First-principles data

cobalt monosilicide (CoSi) (P213, No. 198), substitutional gallium on the silicon site | PBEsol + defect scattering theory (remark: not checked against measurements; only the initial slope, as a whole at.% may add far less) | residual resistivity per atomic percent in the dilute limit: 51.8 μΩ cm per at.%
α-cristobalite SiO2(101) with 4.9 single silanols per nm², surface O atom (bonded to Si; accepting an H bond from N, accepting 2 H bonds from O; level with the adsorbate-free surface's top heavy atom) beside reacted N,N'-diisopropyl-N'',N''-dimethylguanidine (turned into C9H22N3 (with H from the slab, with no bond to the surface)), coverage 0.61 per nm² | r2SCAN ΔSCF on r2SCAN+rVV10 geometries (remark: its lab check passed, but had no case like this; other products may be lower) | O 1s binding energy (referenced to the vacuum level of the adsorbate-free surface, calibrated to one measured line): 535.41 eV | O 1s binding energy shift relative to the substrate peak: -2.56 eV | initial-state part of BE(O 1s) − BE(substrate O 1s): -1.86 eV | final-state contribution to the O 1s core-level shift relative to the substrate peak: -0.70 eV
reaction H2O2 + SiH(OH)2(SiH3) → H2O + SiH(OH)2(OSiH3) in aqueous solution, 1 mol dm⁻³ in pure water, undissociated forms, no explicit solvent | r2SCAN-D4/SMD//B3LYP-D4 (remark: checked against only a few measurements) | ΔG at 25 °C: -539.3 kJ mol⁻¹
a-InGaZnO4 with OH coverage of 6.9 nm⁻², Cl atom (in Cl3Hf; bonded to Hf; one of 2 alike) of the adsorbed product of the step O-H* + HfCl4 → O-HfCl3* + HCl, surface coverage 0.86 nm⁻² | r2SCAN on r2SCAN+rVV10 geometries (remark: one small patch, and a learned potential made the glass; the surface is metastable, as it has a lower form; the product may have lower forms) | net Bader charge of the chlorine atom in the ground state: -0.66 e | final-state partial charge on Cl from Bader analysis, including the charge of the core hole: 0.09 e | adsorbate Bader electron gain in the core-hole state (overstates charge transfer): 0.17 | spread of initial-state Cl 2p3/2 binding-energy shifts over like sites (maximum minus minimum): 0.16 eV
a free-standing (101) film of 10 cation layers cut from tetragonal (P42/nmc) Hf0.5Zr0.5O2, indexed on a 3.6 × 3.6 × 5.2 Å cell, Hf and Zr in alternate planes, bare | r2SCAN+rVV10 (remark: this method missed its lab check) | surface relaxation of the metal-layer spacing d_1,2 compared with the bulk crystal (first layer outermost, mean of both surfaces): -1.9 % | surface relaxation of the metal-layer spacing d_2,3 compared with the bulk crystal (first layer outermost, mean of both surfaces): -0.2 % | surface relaxation of the metal-layer spacing d_3,4 compared with the bulk crystal (first layer outermost, mean of both surfaces): -0.1 % | surface relaxation of the metal-layer spacing d_4,5 compared with the bulk crystal (first layer outermost, mean of both surfaces): 0.0 % | surface relaxation of the metal-layer spacing d_5,6 compared with the bulk crystal (first layer outermost, mean of both surfaces): 0.1 %
TiCl3 on the silicon-terminated (021) surface of C49-phase TiSi2 (lattice parameters a < c < b) | RPBE//rev-vdW-DF2 (remark: the same calculation in rev-vdW-DF2 missed its lab check; the surface itself rearranges) | surface binding energy of the adsorbate, Eb (negative if bound): -0.90 eV | formation energy (reference species: Ti(s), HCl(g), H2(g)): -3.73 eV
Hf(NEtMe)4 adsorbed on Si(111), with one CH3 on each top Si atom, coverage 0.65 per nm², intact | r2SCAN+rVV10 | distortion energy of the surface on adsorption: 0.00 eV | deformation energy of the adsorbate: 0.04 eV | interaction energy of the strained adsorbate and surface in the distortion/interaction analysis: -0.67 eV | change in nonlocal dispersion energy on adsorption: -0.51 eV
hydroxylated monoclinic HfO2(-111), with 2.3 terminal OH and 2.3 bridging OH per nm², O atom (in CH3O3S; bonded to S) of reacted MeSO3H (split into CH3O3S (on Hf) and H (on O)), coverage 0.76 per nm² | HSE06 ΔSCF on r2SCAN+rVV10 geometries (remark: its lab check passed, but had no case like this; other products may be lower) | O 1s binding energy (referenced to the vacuum level of the adsorbate-free surface, calibrated to one measured line): 536.82 eV | O 1s binding energy shift relative to the substrate peak: 1.62 eV